Simulation summary

Calculations on beryllium-doped Hf₀.₅Zr₀.₅O₂ in the polar Pca2_1 phase, Be on 9.38% of cation sites with compensating V_O on 4.69% of O sites (fully relaxed, single Zr₁₅Hf₁₄Be₃O₆₁ SQS) with r²SCAN+rVV10 (remark: not checked against measurements) yield a BH of 197 GPa and a Hill shear modulus, GH of 90 GPa.
With HSE06-D3(BJ)//r²SCAN+rVV10, we obtain for the reaction O-H* + HfCl4 → O-HfCl3* + HCl (first ligand exchange) on β-Si₃N₄(0001) with mixed OH (6.0 per nm²) and NH (6.0 per nm²) termination (1.50 nm² surface cell) (remark: not checked against measurements) a precursor-state adsorption energy before reaction (negative = bound) of -1.15 eV, a reaction energy with both reactants and products at infinite separation of 0.17 eV, a reaction energy from separated reactants to separated products, best site found of -0.26 eV, a pre-desorption reaction energy, from separated reactants to adsorbed products of -0.22 eV and an E_des of the gaseous product of 0.40 eV.